DFT-PBEsol gives MgCdZn2O4 (I-4m2) (remark: doubtful: the gap is so narrow that the bands may be inverted) a hole mass (harmonic mean over directions) of 0.651 m_e. DFT-PBEsol predicts that Ba2YTaO6 (C2/m) (remark: doubtful) has a hole mass (harmonic mean over directions) of 6.037 m_e. SOGGA predicts that Al₃GaTlAs₅ (Imm2) has a hole mass (harmonic mean over directions) of 0.107 m_e. DFT-r2SCAN gives SnSrSe₂ (Cm) a hole mass (harmonic mean over directions) of 0.155 m_e.